Compound, Case, Method, Remark, IP [eV]
hafnium triselenide (HfSe₃), "freestanding sheet, using the HfTe₃ cell parameters", GGA-PBEsol, -, 5.3
Sn₃PbO₄, "freestanding sheet, uniaxially strained in-plane by -0.8%, normal to a shortest lattice vector", GGA-PBEsol, doubtful, 5.5
InCr₃O₄Cl₄, "freestanding sheet, -1.5% in-plane biaxial strain", GGA-PBE, doubtful, 5.6
As₄P₃Br₃, "freestanding sheet, +1.2% uniaxial strain along the shortest lattice vector", HSE06@PBE, doubtful, 5.8
WSeTe, "sheet, -2% biaxial strain in its plane", GGA-PBEsol, doubtful, 5.3
Sb2Se2Te, "sheet, -3% biaxial strain in its plane", GGA-PBE, -, 5.3
ZrTiS₆, freestanding sheet, LDA, doubtful, 5.9
WSSe, freestanding sheet, GGA-PBE, doubtful, 5.7
Bi2Te3, sheet, PBE+D3(BJ), -, 5.4
W2MoS6, sheet, SCAN, -, 6.0
ScSb₃Se₃Te₃, freestanding sheet, rVV10, -, 5.3
mercuric bromide (HgBr₂), freestanding sheet, r²SCAN, -, 7.4
In6Se5S, "sheet, +2.4% biaxial strain in its plane", LDA, -, 6.2
CPH₆F, freestanding sheet, LDA, doubtful, 6.7
TaReS4, sheet, LDA, -, 6.0
tungsten disulfide (WS₂), "freestanding sheet, uniaxially strained in-plane by +2%, normal to a shortest lattice vector", HSE06@PBE, -, 5.9